Simulation summary

DFT (r2SCAN) run on Fe₂WO₆ (Pnnm, orthorhombic) finished: Néel temperature = 387 K, TMF = 576 K, Curie–Weiss θ = -596 K, magnon bandwidth = 63 meV, spin-wave velocity along the fastest direction = 24 km/s, slowest magnon speed = 14 km/s
DFT (r2SCAN) run on YMn2Si (R3m) finished: Néel temperature = 970 K, TMF = 1960 K, spin-wave velocity along the fastest direction = 99 km/s